Computed values

* CS14 (#166), (01-12) facet: r²SCAN+rVV10 specific surface energy 0.13 J m-2